DFT results

mTASK gives ZrNiCuAl in F-43m a calculated band gap of 0.0 eV.
LDA predicts that a substitutional Nb impurity (site 2 of 2) in Ge-III (1 in 24) has a calculated gap between filled and empty levels of 0.000 eV.